Calculated properties

Calculations on monoclinic Ga2O3 with DD-r2SCANH with spin-orbit coupling yield a lowest direct band-to-band transition energy minus band gap in DD-r2SCANH of 0.00 eV.

Calculations on YBiTe(102) surface [Pnma, orthorhombic] with r2SCAN+rVV10 (remark: may be polar) yield a specific surface energy of 0.7 J/m².

With r2SCAN meta-GGA, we obtain for Ti3Si [P42/n, tetragonal] an intermediate-to-maximum principal plasma frequency ratio of 0.60, a solar absorptance of a flat surface of 45 %, a light transmittance τv of a layer of thickness 10 nm under daylight illumination of 24 %, a LSPR quality factor −ε′/ε″ (λ = 633 nm) of 0.00, a reflectivity at 633 nm of 52 % and a reflectivity difference ΔR between polarisations at λ = 633 nm of 0 points.

Calculations on BaCa2(CO3)2F2 [Cmcm, orthorhombic] with HSE06, of the electrons alone, at long wavelengths yield an optical anisotropy Δn of 0.103 and a refractive index of 1.570. As measured, it has a refractive index of 1.612 (podlesnoite, at 589 nm, middle principal value).